Simulation summary

chalcopyrite CuInS₂ (space group I-42d, No. 122), indium-site thallium, 6.25% Tl-doped by HISS -> theoretical maximum gap around the Fermi energy 1.821 eV, theoretical gap between the highest occupied and lowest unoccupied levels 1.821 eV; vs measured: undoped CuInS2 (chalcopyrite, I-42d): band gap 1.5 eV (298 K)
Cs2MoBr6 (space group Fm-3m), neutral Br vacancy, 36-atom cell, from the pure elements by PBEsol -> formation energy E_f 1.6 eV
ordered Cd₀.₃₇₅Hg₀.₅Zn₀.₁₂₅S (space group Pm, No. 6), neutral vacant sulfur site (site 3 of 8), 32 atoms per supercell, pure elements as reference by PET-OMAD-S (machine-learned potential) -> formation energy E_f 1.5 eV
Ba1 Bi1 Cu1 (space group P-6m2, No. 187), (11-20) slab, film 11.6 angstroms in thickness by HSE06 -> theoretical direct band gap 0.514 eV
Sc3ZnGa2 (space group P4/mmm) by AM05 -> DOS near E_F (about ±0.4 eV) 0.591 states/eV per atom
Na3As-type Na₃P by r2SCAN -> a 4.917 angstrom, lattice constant c 8.761 angstrom; vs measured: a = 4.99, c = 8.815 Å (Na3As type)
Pd2 Zr1 (space group I4/mmm, No. 139), neutral vacant zirconium site, Pd-rich environment, 27 atoms per supercell by r2SCAN (remark: doubtful: it includes the strain energy of another functional's geometry) -> formation energy E_f 1.6 eV
C3 Hf2 Mo2 Si1 (space group P3m1, No. 156) by LAK -> DOS near E_F (about ±0.4 eV) 0.399 states/eV per atom